First-principles data

- Nb2 O6 Sc1 (P-1): MACE-MPA-0 (machine-learned potential) lowest zone-center optical phonon frequency (negative if imaginary) -142.4 cm-1